- PdRh$_2$MgSc$_4$ (space group No. 166): r2SCAN average Bader charge of Sc 1.49 e, average Bader charge of Mg 1.29 e, average Bader charge of Rh -2.81 e, average Bader charge of Pd -1.64 e
- Ir$_9$FeTa$_2$ (space group No. 123): r2SCAN average Bader charge of Ta 1.80 e, average Bader charge of Fe 0.93 e, average Bader charge of Ir -0.50 e
- Sn$_3$GaRh$_4$La$_2$ (space group No. 115): r2SCAN average Bader charge of La 1.61 e, average Bader charge of Rh -1.00 e, average Bader charge of Ga 0.18 e, average Bader charge of Sn 0.20 e
- Au$_2$RhTi (space group No. 129): r2SCAN average Bader charge of Ti 1.56 e, average Bader charge of Rh -0.58 e, average Bader charge of Au -0.49 e
- SnPd$_6$Zr (space group No. 123): r2SCAN average Bader charge of Zr 1.83 e, average Bader charge of Pd -0.44 e, average Bader charge of Sn 0.82 e
- Ga$_2$ZnNi$_5$ (space group No. 65): r2SCAN average Bader charge of Ni -0.21 e, average Bader charge of Zn 0.23 e, average Bader charge of Ga 0.40 e
- GaMgSc (space group No. 194): r2SCAN average Bader charge of Sc 1.33 e, average Bader charge of Mg 1.45 e, average Bader charge of Ga -2.78 e
- RhNi$_6$W (space group No. 139): r2SCAN average Bader charge of W 0.96 e, average Bader charge of Ni -0.07 e, average Bader charge of Rh -0.57 e
- NiSb$_3$ (space group No. 204): r2SCAN average Bader charge of Ni -0.24 e, average Bader charge of Sb 0.08 e
- MnNaAs (space group No. 129): r2SCAN average Bader charge of Na 0.83 e, average Bader charge of Mn 0.74 e, average Bader charge of As -1.56 e
- Hf$_2$ON$_2$ (space group No. 14): r2SCAN average Bader charge of Hf 2.50 e, average Bader charge of O -1.38 e, average Bader charge of N -1.81 e
- Zn$_3$Sc (space group No. 62): r2SCAN average Bader charge of Sc 1.54 e, average Bader charge of Zn -0.51 e
- Rb$_3$AsF$_6$Cl$_2$ (space group No. 12): r2SCAN average Bader charge of Rb 0.89 e, average Bader charge of As 3.26 e, average Bader charge of Cl -0.85 e, average Bader charge of F -0.71 e
- PuLiNa$_2$Br$_6$ (space group No. 146): r²SCAN+U average Bader charge of Na 0.88 e, average Bader charge of Li 0.92 e, average Bader charge of Pu 1.95 e, average Bader charge of Br -0.77 e
- Pt$_5$RhNb$_6$ (space group No. 71): r2SCAN average Bader charge of Nb 1.11 e, average Bader charge of Rh -0.79 e, average Bader charge of Pt -1.18 e
- AlBa$_3$As$_3$ (space group No. 64): r²SCAN+rVV10 average Bader charge of Ba 1.32 e, average Bader charge of Al 1.90 e, average Bader charge of As -1.96 e
- Ta$_2$CuBa$_3$O$_9$ (space group No. 12): r²SCAN+U average Bader charge of Ba 1.60 e, average Bader charge of Cu 1.28 e, average Bader charge of Ta 2.94 e, average Bader charge of O -1.33 e
- PtRuMgSc (space group No. 216): r2SCAN average Bader charge of Sc 1.59 e, average Bader charge of Mg 1.60 e, average Bader charge of Ru -1.22 e, average Bader charge of Pt -1.96 e
- YInGa2Br6 (space group R3): r²SCAN+rVV10 average Bader charge of Y 2.08 e, average Bader charge of In 0.77 e, average Bader charge of Ga 0.69 e, average Bader charge of Br -0.70 e
- Zn$_4$Cu$_3$Ru (space group No. 123): r2SCAN average Bader charge of Ru -0.50 e, average Bader charge of Cu -0.12 e, average Bader charge of Zn 0.21 e
- C$_6$H$_6$CoN$_8$O$_4$ (space group No. 15): r²SCAN+rVV10 average Bader charge of Co 1.46 e, average Bader charge of C 1.06 e, average Bader charge of O -1.26 e, average Bader charge of N -0.46 e, average Bader charge of H 0.16 e
- KCrBrCl2 (space group P4/mmm): r²SCAN+U+rVV10 average Bader charge of K 0.88 e, average Bader charge of Cr 1.35 e, average Bader charge of Br -0.72 e, average Bader charge of Cl -0.76 e
- LaCsTeBr$_2$ (space group No. 63): r²SCAN+rVV10 average Bader charge of Cs 0.83 e, average Bader charge of La 1.86 e, average Bader charge of Te -1.20 e, average Bader charge of Br -0.75 e
- ZrHfSi$_2$ (space group No. 11): r2SCAN average Bader charge of Hf 1.36 e, average Bader charge of Zr 1.35 e, average Bader charge of Si -1.35 e
- ReCaO$_3$ (space group No. 44): r2SCAN average Bader charge of Ca 1.64 e, average Bader charge of Re 1.81 e, average Bader charge of O -1.15 e
- TcSbO$_2$F$_8$ (space group No. 14): r²SCAN+rVV10 average Bader charge of Tc 2.82 e, average Bader charge of Sb 3.40 e, average Bader charge of O -0.51 e, average Bader charge of F -0.65 e
- InBa$_3$As$_3$ (space group No. 64): r²SCAN+rVV10 average Bader charge of Ba 1.33 e, average Bader charge of In 0.57 e, average Bader charge of As -1.52 e
- ZnMn$_3$CN (space group No. 164): r2SCAN average Bader charge of Mn 1.05 e, average Bader charge of Zn -0.26 e, average Bader charge of C -1.36 e, average Bader charge of N -1.54 e
- NpPaK$_2$O$_6$ (space group No. 225): r2SCAN average Bader charge of K 0.85 e, average Bader charge of Pa 2.95 e, average Bader charge of Np 2.70 e, average Bader charge of O -1.23 e
- CuV$_9$ (space group No. 65): r2SCAN average Bader charge of V 0.07 e, average Bader charge of Cu -0.60 e
- Cr$_3$GeN (space group No. 63): r2SCAN average Bader charge of Cr 0.90 e, average Bader charge of Ge -1.04 e, average Bader charge of N -1.65 e
- SnLa$_{12}$Ge$_4$S$_{28}$ (space group No. 1): r2SCAN average Bader charge of La 1.96 e, average Bader charge of Sn 1.63 e, average Bader charge of Ge 1.44 e, average Bader charge of S -1.10 e